Simulation summary

scalar-relativistic LDA predicts that an isolated pair of neutral V and Au atoms (lowest electronic state found, relative to the separate atoms) (remark: not checked against measurements) has an E_int at R = 0.3 Å of 10086.5 eV, an E_int at R = 0.35 Å of 6728.5 eV, an E_int at R = 0.4 Å of 4590.5 eV, an E_int at R = 0.45 Å of 3223.1 eV, an E_int at R = 0.5 Å of 2329.2 eV and an E_int at R = 0.6 Å of 1285.0 eV.

scalar-relativistic Hartree-Fock gives the P–Ir pair (neutral atoms, isolated) (lowest electronic state found, relative to the separate atoms) (remark: not checked against measurements; lacks spin-orbit coupling, which matters here) an E_int at R = 1.5 Å of 10.10 eV, an E_int at R = 1.6 Å of 5.490 eV, an E_int at R = 1.8 Å of 1.284 eV and an E_int at R = 2 Å of -0.303 eV.

scalar-relativistic MP2 predicts that the Nb–Ba pair (neutral atoms, isolated) (lowest electronic state found, relative to the separate atoms) (remark: not checked against measurements) has an E_int at R = 0.9 Å of 414.0 eV, an E_int at R = 1 Å of 273.4 eV, an E_int at R = 1.1 Å of 182.2 eV, an E_int at R = 1.2 Å of 122.0 eV, an E_int at R = 1.3 Å of 81.97 eV and an E_int at R = 1.4 Å of 54.05 eV.

scalar-relativistic LDA predicts that the Sb–Re pair (neutral atoms, isolated) (lowest electronic state found, relative to the separate atoms) (remark: not checked against measurements) has an E_int at R = 0.4 Å of 8320.1 eV, an E_int at R = 0.45 Å of 5754.2 eV, an E_int at R = 0.5 Å of 4110.6 eV, an E_int at R = 0.6 Å of 2248.6 eV, an E_int at R = 0.7 Å of 1284.8 eV and an E_int at R = 0.8 Å of 755.3 eV.

scalar-relativistic Hartree-Fock predicts that the Y–Ru pair (neutral atoms, isolated) (lowest electronic state found, relative to the separate atoms) (remark: not checked against measurements) has an E_int at R = 0.3 Å of 10326.0 eV, an E_int at R = 0.35 Å of 6999.6 eV, an E_int at R = 0.4 Å of 4989.0 eV, an E_int at R = 0.45 Å of 3501.5 eV, an E_int at R = 0.5 Å of 2514.0 eV and an E_int at R = 0.6 Å of 1409.8 eV.

scalar-relativistic PBE0 predicts that the B–F pair (neutral atoms, isolated) (lowest electronic state found, relative to the separate atoms) (remark: not checked against measurements) has an E_int at R = 0.25 Å of 702.9 eV, an E_int at R = 0.3 Å of 480.4 eV, an E_int at R = 0.35 Å of 348.4 eV, an E_int at R = 0.4 Å of 260.4 eV, an E_int at R = 0.45 Å of 192.4 eV and an E_int at R = 0.5 Å of 139.1 eV.

scalar-relativistic MP2 gives the Os–Pb pair (neutral atoms, isolated) (lowest electronic state found, relative to the separate atoms) (remark: not checked against measurements) an E_int at R = 0.45 Å of 8149.1 eV, an E_int at R = 1 Å of 365.0 eV and an E_int at R = 1.1 Å of 233.9 eV.

scalar-relativistic LDA predicts that the I–Ta pair (neutral atoms, isolated) (lowest electronic state found, relative to the separate atoms) (remark: not checked against measurements; lacks spin-orbit coupling, which matters here) has an E_int at R = 1.1 Å of 193.6 eV, an E_int at R = 1.2 Å of 127.5 eV, an E_int at R = 1.3 Å of 85.20 eV, an E_int at R = 1.4 Å of 57.11 eV, an E_int at R = 1.5 Å of 37.02 eV and an E_int at R = 1.6 Å of 23.23 eV.

scalar-relativistic Hartree-Fock predicts that an isolated pair of neutral Be and V atoms (lowest electronic state found, relative to the separate atoms) (remark: not checked against measurements) has an E_int at R = 0.07 Å of 11614.4 eV, an E_int at R = 0.1 Å of 6857.6 eV, an E_int at R = 0.125 Å of 4828.7 eV, an E_int at R = 0.15 Å of 3575.6 eV, an E_int at R = 0.2 Å of 2134.1 eV and an E_int at R = 0.25 Å of 1350.4 eV.

scalar-relativistic LDA predicts that the Sb–Ta pair (neutral atoms, isolated) (lowest electronic state found, relative to the separate atoms) (remark: not checked against measurements; lacks spin-orbit coupling, which matters here) has an E_int at R = 1.8 Å of 6.154 eV, an E_int at R = 2 Å of -0.812 eV, an E_int at R = 2.2 Å of -3.613 eV and an E_int at R = 2.4 Å of -4.337 eV.

scalar-relativistic r2SCAN predicts that an isolated pair of neutral Ni and Hf atoms (lowest electronic state found, relative to the separate atoms) (remark: not checked against measurements; lacks spin-orbit coupling, which matters here) has an E_int at R = 1.6 Å of 2.395 eV, an E_int at R = 1.8 Å of -1.555 eV and an E_int at R = 2 Å of -2.805 eV.

scalar-relativistic LDA predicts that the H–F pair (neutral atoms, isolated) (lowest electronic state found, relative to the separate atoms) (remark: not checked against measurements) has an E_int at R = 0.05 Å of 1930.8 eV, an E_int at R = 0.07 Å of 1246.1 eV, an E_int at R = 0.1 Å of 759.1 eV, an E_int at R = 0.125 Å of 543.7 eV, an E_int at R = 0.15 Å of 405.6 eV and an E_int at R = 0.2 Å of 241.0 eV.

scalar-relativistic Hartree-Fock predicts that the Ca–Kr pair (neutral atoms, isolated) (lowest electronic state found, relative to the separate atoms) (remark: not checked against measurements) has an E_int at R = 0.6 Å of 754.6 eV, an E_int at R = 0.7 Å of 476.3 eV, an E_int at R = 0.8 Å of 316.7 eV, an E_int at R = 0.9 Å of 213.9 eV, an E_int at R = 1 Å of 144.6 eV and an E_int at R = 1.1 Å of 100.9 eV.

scalar-relativistic CCSD(T) gives the V–Kr pair (neutral atoms, isolated) (lowest electronic state found, relative to the separate atoms) (remark: not checked against measurements) an E_int at R = 1.6 Å of 12.42 eV, an E_int at R = 1.8 Å of 5.738 eV, an E_int at R = 2 Å of 2.649 eV, an E_int at R = 2.2 Å of 1.288 eV, an E_int at R = 2.4 Å of 0.708 eV and an E_int at R = 2.6 Å of 0.453 eV.

scalar-relativistic MP2 predicts that the Ar–Ru pair (neutral atoms, isolated) (lowest electronic state found, relative to the separate atoms) (remark: not checked against measurements) has an E_int at R = 1.3 Å of 30.94 eV, an E_int at R = 1.4 Å of 20.55 eV, an E_int at R = 1.5 Å of 13.70 eV, an E_int at R = 1.6 Å of 9.040 eV, an E_int at R = 1.8 Å of 4.016 eV and an E_int at R = 2 Å of 1.681 eV.

scalar-relativistic r2SCAN predicts that the Ca–Cu pair (neutral atoms, isolated) (lowest electronic state found, relative to the separate atoms) (remark: not checked against measurements) has an E_int at R = 1.1 Å of 45.34 eV, an E_int at R = 1.2 Å of 28.37 eV, an E_int at R = 1.3 Å of 17.66 eV, an E_int at R = 1.4 Å of 10.98 eV, an E_int at R = 1.5 Å of 6.814 eV and an E_int at R = 1.6 Å of 4.068 eV.